[LDA] wurtzite AlN with Sc on 41.7% of the cation sites, (0001) film at +1% biaxial strain, one quasi-random Al28Sc20N48 cell (remark: not checked against measurements): longitudinal sound speed along c at open circuit = 7.96 km/s
[HSE06] quartz (SiO2) (P3_221, trigonal), hafnium substituting for silicon adjacent to hydrogen at an interstitial site, charge 0, spin 1/2, about C1 symmetry, nucleus: O with 1 Si at 1.60 Å and 1 Hf at 1.93 Å, 2.43 Å from the atom with the most spin (remark: this charge is never the stable one): principal ¹⁷O hyperfine value (smallest in size) = -2.50 MHz, principal ¹⁷O hyperfine value (middle in size) = -2.69 MHz, principal ¹⁷O hyperfine value (largest in size) = -23.5 MHz, core-polarization part of the isotropic ¹⁷O hyperfine coupling = 5.47 MHz
[r2SCAN with HSE06 band edges] anatase (TiO2), iridium substituting for titanium: lowest stable charge = -1 e
[ωB97M-V/SMD//B3LYP-D4] second intermediate in the aqueous cleavage of the Si-N bond of Si(NH2)2F-NHSiH3 (a cluster model of silicon nitride) by acid hydrolysis with H3O⁺, 2 further explicit waters, etchant at 1 mol/L, associative path; at this point: adduct: Si-N Wiberg bond order (bond to the leaving group) = 0.79, intrinsic atomic orbital charge on the central Si = 1.85 e, intrinsic atomic orbital charge on the leaving N = -1.19 e, Si-O Wiberg bond order (new bond) = 0.77
[rev-vdW-DF2//r2SCAN+rVV10] W(110) (clean surface), reaction [C5H7O2]* + MoOF4 → F* + [C5H7O2]MoOF3* at a full inhibitor layer of acetylacetone (enol) (bound by Hacac → C5H7O2* + ½ H2; 2.7 per nm²), supercell area of 1.48 nm² (remark: not checked against measurements): reaction energy (from the separated reactants to the adsorbed products) = 0.06 eV
[DD-RSH-CAM] polar orthorhombic ZrO2, manganese at an interstitial site (remark: a lower state may be missing; less sure for a partly filled d or f shell; this method missed its lab check): transition level above valence band (+4/+3) = 2.05 eV, transition level below conduction band (+4/+3) = 4.42 eV, transition level above valence band (+3/+2) = 2.88 eV, transition level below conduction band (+3/+2) = 3.59 eV, transition level above valence band (+2/+1) = 5.00 eV, transition level below conduction band (+2/+1) = 1.47 eV
[r2SCAN+rVV10] amorphous Zn2SiO4, reaction Si-O + HF → Si-F + H-O of one molecule with one Si-O bond, at one 1.64 Å bond picked for a low transition state, with the attacked Si bonded to 4 O, and the leaving O to 1 Si and 2 Zn at angles of 108° and 125° to the bond (remark: barely checked against measurements; a learned potential made the glass; other bonds change too; probably about 0.2 eV too low, to judge by coupled cluster on molecules; the search is unsure in glasses with a metal; the molecule is no longer intact at the start; a higher saddle may lie on the way): activation barrier (from the molecule's lowest state beside the bond) = 0.59 eV
[r2SCAN+rVV10] wurtzite ZnO with gallium substituted on 4.17% of cation sites and a compensating cation-vacancy concentration of 2.08% of cation sites, no applied stress, one SQS realization with cell contents Zn45Ga2O48 (remark: this method missed its lab check): optical permittivity perpendicular to c = 4.32, optical permittivity along c = 4.37
[RPBE ΔSCF on r2SCAN+rVV10 geometries] bare TiSi2 (001) substrate (C54 phase), F atom (in F3S; bonded to S; F-S 1.73 Å) of reacted SF6 (split into F3S (on Si) and 3 × F (on Ti)), at a coverage of 0.64/nm² (remark: its lab check passed, but had no case like this; the thin slab distorts; the surface is metastable, as it has a lower form; other products may be lower; a charge-transfer final state, so the main line may lie higher): core-level F 1s binding energy (from the Fermi level, calibrated to one measured line) = 683.59 eV
[LAK on r2SCAN geometries] amorphous Ga-Zn-O with Ga:Zn = 2:1, Zn atom (neighbours O at 1.92, 1.95 and 2.01 Å; nearest metal Ga at 2.85 Å; 1.58 Å from the defect) at an O vacancy (charge +1; the missing O was bonded to 2 Ga and 1 Zn; nearest metals Zn at 1.6 Å, Ga at 1.7 Å, Ga at 3.1 Å, Ga at 3.3 Å and Ga at 3.3 Å) (remark: a learned potential made the glass; this form is never the stable one in HSE06): net s spin on the atom (in its PAW sphere) = 0.068 electrons, net p spin on the atom (in its PAW sphere) = 0.060 electrons, net d spin on the atom (in its PAW sphere) = 0.006 electrons
[HSE06 on r2SCAN+rVV10 geometries] La substituting for Hf paired with an O vacancy at the 180° domain wall on (100) in polar orthorhombic (Pca2₁) HfO2, with the tetragonal pattern reversed and the polar layers in register, charge +1, defect at (0, 0, 0) and (0.25, -0.25, 0.25) of the non-polar parent's cell, 3-fold O site, one defect per 51 Å² of wall (remark: not checked against measurements; the defect's form is only metastable; uncorrected for its images' field, which can attract the wall): size of its energy difference between the two domains = 0.015 eV
[HSE06 on r2SCAN geometries] a-InGaZnO4 cooled at a rate of 270 × 10¹² K/s, O atom (bonded to 2 In, 1 Ga and 1 Zn; 3.43 Å from the defect) at an O vacancy (charge +2; the missing O was bonded to 3 In and 1 Ga; nearest metals In at 2.0 Å, In at 2.2 Å, Ga at 2.8 Å, In at 2.8 Å and In at 3.5 Å) (remark: such values missed their lab check; a learned potential made the glass; the structure isn't a minimum in HSE06; includes a lasting rearrangement of the glass): quadrupole coupling C_Q of ¹⁷O = 4.09 MHz
[DD-RSH-CAM] 3C-SiC, palladium substituting for silicon: emission width at 300 K (electron capture at charge +1) = 0.39 eV
[r2SCAN+rVV10] P42/nmc Hf0.5Zr0.5O2 containing 6.25 cation% Al, 3.12 cation% Ge and compensating vacancies on 1.56% of O sites, no applied stress, one SQS realization with cell contents Zr15Hf14Al2GeO63 (remark: the tetragonal cell is distorted, and is tetragonal only on average): mean Bader charge of Al = 2.58 e, mean Bader charge of Hf = 2.73 e, mean Bader charge of Zr = 2.69 e, mean Bader charge of Ge = 2.53 e, mean Bader charge of O = -1.37 e
[scalar-relativistic r2SCAN] free pair of neutral helium and tantalum atoms, energetically most favorable electronic state identified: highest occupied orbital energy (0.1 Å apart) = -4.66 eV, highest occupied orbital energy (0.125 Å apart) = -4.68 eV, highest occupied orbital energy (0.15 Å apart) = -4.73 eV, highest occupied orbital energy (0.2 Å apart) = -4.84 eV, highest occupied orbital energy (0.25 Å apart) = -4.64 eV, highest occupied orbital energy (0.3 Å apart) = -4.42 eV
[PBEsol] interstitial N at the (211) twin boundary in C11b MoSi2, one solute atom per 0.85 nm² (remark: not checked against measurements): segregation energy from an interstitial site in bulk MoSi2 (negative if bound) (most stable site) = -1.99 eV